First-principles data

diamond cubic Si (space group Fd-3m), vanadium (V, which isn't a vacancy) on Si's site, charge 0, spin 1/2, about D2d symmetry, nucleus: Si with 3 Si at 2.35 Å and 1 V at 2.45 Å, 2.45 Å from the atom with the most spin, mean of 4 alike by HSE06 (remark: the ground state is unsure; sensitive to the k-mesh; the isotropic part lacks core polarization) -> Fermi-contact hyperfine coupling a for silicon-29 97.5 MHz, axial spin-dipolar term b of the ²⁹Si A-tensor (A∥ = a_iso + 2b) 12.7 MHz
zinc-blende carborundum, carbon vacancy, 3C polytype, charge +1, spin 1/2, about Cs symmetry, nucleus: Si with 4 C at 1.87 to 1.88 Å, 4.5 Å from the atom with the most spin, mean of 4 alike by HSE06 (remark: the isotropic part lacks core polarization) -> Fermi-contact hyperfine coupling a for silicon-29 -10.4 MHz, axial spin-dipolar term b of the ²⁹Si A-tensor (A∥ = a_iso + 2b) -0.54 MHz
β-Si3N4 (space group P63/m), C on N's site next to interstitial O, charge 0, spin 1/2, on the N site with 3 Si at a mean 1.74 Å, about Cs symmetry, nucleus: Si with 4 N at 1.73 to 1.74 Å, 4.81 Å from the atom with the most spin, mean of 2 alike by PBEsol on HSE06 geometries (remark: the isotropic part lacks core polarization) -> Fermi-contact hyperfine coupling a for silicon-29 -5.70 MHz, axial spin-dipolar term b of the ²⁹Si A-tensor (A∥ = a_iso + 2b) -0.68 MHz
sinoite (disilicon dinitride oxide), iron-for-silicon substitution, charge -2, spin 2, about C1 symmetry, nucleus: Si with 3 N at 1.64 to 1.75 Å and 1 O at 1.65 Å, 2.97 Å from the atom with the most spin by DD-PBE0 on HSE06 geometries (remark: the isotropic part lacks core polarization) -> Fermi-contact hyperfine coupling a for silicon-29 -0.91 MHz, axial spin-dipolar term b of the ²⁹Si A-tensor (A∥ = a_iso + 2b) -0.48 MHz
α-quartz silicon(IV) oxide, tin–carbon defect pair (Sn_Si–C_Si), charge +1, spin 1/2, about C1 symmetry, nucleus: Si with 4 O at 1.61 to 1.62 Å, 4.16 Å from the atom with the most spin by DD-PBE0 on HSE06 geometries (remark: the isotropic part lacks core polarization) -> Fermi-contact hyperfine coupling a for silicon-29 -0.88 MHz, axial spin-dipolar term b of the ²⁹Si A-tensor (A∥ = a_iso + 2b) -0.34 MHz
hafnon (hafnium(IV) silicate), hafnium vacancy, charge -1, spin 1/2, about C1 symmetry, nucleus: Si with 4 O at 1.61 to 1.69 Å, 1.69 Å from the atom with the most spin by r2SCAN on HSE06 geometries (remark: this charge is never the stable one; the isotropic part lacks core polarization) -> Fermi-contact hyperfine coupling a for silicon-29 33.1 MHz, axial spin-dipolar term b of the ²⁹Si A-tensor (A∥ = a_iso + 2b) -0.88 MHz